Formula  Space group  Functional  Result
Mg2ScAl3O8  Cm  DFT (r2SCAN)  atomic volume 9.1 Å3/atom
La2NiP2  I4/mmm  DFT (LDA)  N(E) within ~0.2 eV of E_F 0.276 states/eV per atom